| formula | space group | method | result |
|---|---|---|---|
| Gd2CuGa3 | P3m1, No. 156 | r2SCAN | states at the Fermi level per eV per atom of its element (Gd 5d) 0.26; states at the Fermi level per eV per atom of its element (Gd 4f) 0.012; states at the Fermi level per eV per atom of its element (Cu 3d) 0.046; states at the Fermi level per eV per atom of its element (Ga 4s) 0.007; states at the Fermi level per eV per atom of its element (Ga 4p) 0.097 |
| Ba2PdSi | Amm2, No. 38 | r2SCAN | states at the Fermi level per eV per atom of its element (Ba 5d) 0.48; states at the Fermi level per eV per atom of its element (Pd 4d) 0.18; states at the Fermi level per eV per atom of its element (Si 3p) 0.44 |
| Rh2MoIn | P4/mmm | r2SCAN | states at the Fermi level per eV per atom of its element (Rh 4d) 0.44; states at the Fermi level per eV per atom of its element (Mo 4d) 0.91; states at the Fermi level per eV per atom of its element (In 5s) 0.020; states at the Fermi level per eV per atom of its element (In 5p) 0.14 |
| NiCu2Au | I-4m2, No. 119 | r2SCAN | states at the Fermi level per eV per atom of its element (Ni 3d) 0.87; states at the Fermi level per eV per atom of its element (Cu 3d) 0.13; states at the Fermi level per eV per atom of its element (Au 5d) 0.14 |